Simulation summary

When [Fe(CH4N2O)(H2O)5]³⁺ dissolved in water (octahedral, sextet, ligand bound by 1 carbonyl O; ligand, in any protonation state: urea) is calculated with B3LYP-D4/C-PCM with no outer waters, the bond length from Fe to the ligand's carbonyl O is 1.898 Å, the d_min(Fe–OH2) is 2.046 angstrom and the maximum Fe–O distance to coordinated water is 2.091 angstrom.